formula, space group, case, functional, local magnetic moment on Co [Bohr magnetons]
Ru, P6_3/mmc, "solute element Co at the (0001)-oriented free surface, unreconstructed stepped (01-19) surface, terraces averaging 10.5 Å in width between alternating A- and B-type steps, substitutional Co on an edge Ru site of the A-type step (close-packed, square microfacet), 1 Co per 8.1 Å of step length", LDA on rescaled PBEsol geometries, 0.8
Pt, Fm-3m, "solute Co on the (111) surface, unreconstructed, with the B step (close-packed, with a triangular microfacet), on the vicinal (332) surface with terraces 12.8 Å wide, one Co per 8.3 Å of step, with Co in place of a step-edge Pt atom", LDA on rescaled PBEsol geometries, 2.0